Compound, Space group, Functional, Result
La3ScS6, P21/m, r2SCAN+rVV10, average Bader volume per La atom 20.8 Å³; average Bader volume per Sc atom 10.5 Å³; average Bader volume per S atom 29.1 Å³
alpha-calcium silicon nitride, -, r2SCAN meta-GGA, average Bader volume per Ca atom 12.2 Å³; average Bader volume per Si atom 3.3 Å³; average Bader volume per N atom 16.4 Å³
Fe(C3H6O)2(SCN)2, P-1, r2SCAN+rVV10, average Bader volume per N atom 17.3 Å³; average Bader volume per H atom 6.2 Å³; average Bader volume per Fe atom 9.9 Å³; average Bader volume per C atom 9.6 Å³; average Bader volume per O atom 15.8 Å³; average Bader volume per S atom 29.4 Å³
VP4O12, Pbcn, r2SCAN+U, average Bader volume per V atom 6.8 Å³; average Bader volume per P atom 2.9 Å³; average Bader volume per O atom 16.8 Å³
Hf2Pd2Au2InAl, P-4m2, r2SCAN meta-GGA, average Bader volume per Hf atom 13.4 Å³; average Bader volume per Pd atom 20.5 Å³; average Bader volume per Au atom 23.4 Å³; average Bader volume per In atom 17.5 Å³; average Bader volume per Al atom 9.1 Å³
YInO3 (yttrium indium oxide), R-3c, r2SCAN meta-GGA, average Bader volume per Y atom 13.6 Å³; average Bader volume per In atom 11.0 Å³; average Bader volume per O atom 13.8 Å³
C12H17NO4, P-1, r2SCAN+rVV10, average Bader volume per C atom 9.3 Å³; average Bader volume per H atom 5.6 Å³; average Bader volume per O atom 15.6 Å³; average Bader volume per N atom 11.8 Å³
Y4PtAsTe2, P2/m, r2SCAN+rVV10, average Bader volume per Y atom 16.1 Å³; average Bader volume per Pt atom 36.0 Å³; average Bader volume per As atom 34.0 Å³; average Bader volume per Te atom 40.4 Å³
Ni12Zn3Ga, P4/mmm, r2SCAN meta-GGA, average Bader volume per Ni atom 11.2 Å³; average Bader volume per Zn atom 10.4 Å³; average Bader volume per Ga atom 10.9 Å³
lammerite-β (copper(II) arsenate), P21/c, r2SCAN+U, average Bader volume per Cu atom 10.1 Å³; average Bader volume per As atom 7.5 Å³; average Bader volume per O atom 13.7 Å³
SrAg2ZrCl8, P-1, r2SCAN+rVV10, average Bader volume per Ag atom 21.5 Å³; average Bader volume per Sr atom 19.4 Å³; average Bader volume per Zr atom 11.6 Å³; average Bader volume per Cl atom 29.8 Å³
NiAu6Zn2, C2/m, r2SCAN meta-GGA, average Bader volume per Ni atom 11.6 Å³; average Bader volume per Au atom 18.3 Å³; average Bader volume per Zn atom 11.1 Å³
Ba7Sr5Mo4N16, P21, r2SCAN meta-GGA, average Bader volume per Ba atom 26.7 Å³; average Bader volume per Sr atom 18.4 Å³; average Bader volume per Mo atom 11.8 Å³; average Bader volume per N atom 19.5 Å³
Y2MnFe, R3m, r2SCAN+rVV10, average Bader volume per Y atom 25.6 Å³; average Bader volume per Mn atom 21.7 Å³; average Bader volume per Fe atom 21.8 Å³
GaV3O9, C2/c, r2SCAN meta-GGA, average Bader volume per Ga atom 6.9 Å³; average Bader volume per V atom 7.7 Å³; average Bader volume per O atom 17.2 Å³
CaRu6As4, P-6m2, r2SCAN meta-GGA, average Bader volume per Ca atom 12.2 Å³; average Bader volume per Ru atom 15.8 Å³; average Bader volume per As atom 15.4 Å³
Pd5AuIn6, Cmmm, r2SCAN meta-GGA, average Bader volume per Pd atom 18.7 Å³; average Bader volume per Au atom 21.6 Å³; average Bader volume per In atom 16.5 Å³
La6Ga2Al, Immm, r2SCAN meta-GGA, average Bader volume per La atom 31.0 Å³; average Bader volume per Ga atom 30.3 Å³; average Bader volume per Al atom 41.1 Å³
KPuV2O8, C2/m, r2SCAN+U, average Bader volume per K atom 21.3 Å³; average Bader volume per Pu atom 14.8 Å³; average Bader volume per V atom 7.8 Å³; average Bader volume per O atom 18.4 Å³
SrScSn, P4/nmm, r2SCAN meta-GGA, average Bader volume per Sr atom 23.2 Å³; average Bader volume per Sc atom 15.8 Å³; average Bader volume per Sn atom 55.3 Å³
ordered MgIn1.75Al0.25, P-3m1, r2SCAN meta-GGA, average Bader volume per Mg atom 8.7 Å³; average Bader volume per In atom 32.7 Å³; average Bader volume per Al atom 17.9 Å³
Sc3RuGe3, C2/m, r2SCAN meta-GGA, average Bader volume per Sc atom 12.0 Å³; average Bader volume per Ru atom 21.1 Å³; average Bader volume per Ge atom 23.8 Å³
Sc6Co2Te, Immm, r2SCAN meta-GGA, average Bader volume per Sc atom 15.4 Å³; average Bader volume per Co atom 27.0 Å³; average Bader volume per Te atom 38.4 Å³
NbRuCuSn, F-43m, r2SCAN meta-GGA, average Bader volume per Nb atom 14.2 Å³; average Bader volume per Ru atom 18.9 Å³; average Bader volume per Cu atom 12.6 Å³; average Bader volume per Sn atom 17.5 Å³